DFT results

[r2SCAN + Landauer transport] asymmetric 61.9° grain boundary (1 -5 5)/(-7 -1 1) (Σ17) in bcc Ta (remark: this method missed its lab check; may depend on the cell's size; may not be converged): specific resistance = 0.754 fΩ m², mean reflection coefficient for electrons arriving from the (1 5̄ 5) grain = 56.1 %, mean reflection coefficient for electrons arriving from the (7̄ 1̄ 1) grain = 57.3 %, areal Landauer conductance = 0.7524 ×10¹⁵ S/m²
[LAK + Landauer transport] (224̄1) twin interface in WC-type TaN (remark: the same calculation in r2SCAN missed its lab check on pure metals' clean boundaries; sensitive to the cell, as the crystal has few channels): specific resistance = 70.6 fΩ m², electron reflection coefficient R (mean) = 66.7 %, areal Landauer conductance = 0.009449 ×10¹⁵ S/m²
[r2SCAN + Landauer transport] Σ3 (110) twist grain boundary in rock-salt HfN (remark: this method missed its lab check on pure metals' clean boundaries; may not be converged): specific resistance = 2.47 fΩ m², electron reflection coefficient R (mean) = 74.1 %, areal Landauer conductance = 0.2997 ×10¹⁵ S/m²
[PBEsol with spin–orbit coupling + Landauer transport] symmetrical Σ = 13 (510)[001] tilt boundary in f.c.c. gold (remark: the same calculation in r2SCAN missed its lab check): specific resistance = 0.206 fΩ m², electron reflection coefficient R (mean) = 15.3 %, areal Landauer conductance = 0.7443 ×10¹⁵ S/m²
[PBEsol + Landauer transport] the N-terminated rock-salt TaN(111) / hcp Ru(0001) junction, listed from the bottom up, matched at 3:4 surface cells, strained by up to 0.2%, each crystal's close-packed rows turned from the last one's by 30° (remark: the same calculation in r2SCAN missed its lab check on sharp joins of pure metals; an idealized interface; a layer is distorted or partly rebuilt): specific resistance = 5.48 fΩ m², mode-averaged reflection probability of electrons injected from the bottom TaN electrode = 90.2 %, mean electron reflection probability for incidence from the upper Ru = 90.2 %, areal Landauer conductance = 0.1645 ×10¹⁵ S/m²
[PBEsol + Landauer transport] fcc Ir/FeB-type TiSi interface with (111)/(010) orientation, sequence from the lowest layer up, 15:3 near-coincidence of surface cells, strains within 1.3%, 8° rotation between one crystal's close-packed rows and the next's (remark: the same calculation in r2SCAN missed its lab check on sharp joins of pure metals; an idealized interface): specific resistance = 4.25 fΩ m², electron reflection coefficient R (mean), bottom Ir side incidence = 91.9 %, average electron reflection probability on incidence from the upper TiSi = 40.4 %, areal Landauer conductance = 0.1554 ×10¹⁵ S/m²
[LAK + Landauer transport] symmetrical Σ = 13 (510)[001] tilt boundary in f.c.c. silver (remark: the same calculation in r2SCAN missed its lab check): specific resistance = 0.114 fΩ m², electron reflection coefficient R (mean) = 8.96 %, areal Landauer conductance = 0.7890 ×10¹⁵ S/m²
[LAK + Landauer transport] (314̄3) twin interface in WC-type MoP (remark: the same calculation in r2SCAN missed its lab check on pure metals' clean boundaries): specific resistance = 2.02 fΩ m², electron reflection coefficient R (mean) = 57.0 %, areal Landauer conductance = 0.2819 ×10¹⁵ S/m²